β-Ga2O3 (010) surface without adsorbates, surface Ga atom (bonded to 5 O, and to F of the adsorbate; 1.6 Å below the adsorbate-free surface's top heavy atom) beside reacted NF3 (split into NO (with O from the slab, with no bond to the surface) and 3 × F (on Ga)), coverage 0.73 per nm² by r²SCAN ΔSCF on r²SCAN+rVV10 geometries (remark: its lab check passed, but had no case like this; the surface is metastable, as it has a lower form; other products may be lower) => Ga 2p3/2 CLS relative to the substrate component 0.53 eV, initial-state contribution to the Ga 2p3/2 core-level shift relative to the substrate peak 0.37 eV, relaxation contribution to the Ga 2p3/2 chemical shift with respect to the substrate peak 0.16 eV
clean GaN(10-10) surface, surface Ga atom (bonded to 3 N, and to O of the adsorbate; 0.1 Å below the adsorbate-free surface's top heavy atom) beside adsorbed atomic O, coverage 1.01 per nm² by PBEsol ΔSCF on r²SCAN+rVV10 geometries (remark: its lab check passed, but had no case like this) => Ga 2p3/2 CLS relative to the substrate component 0.41 eV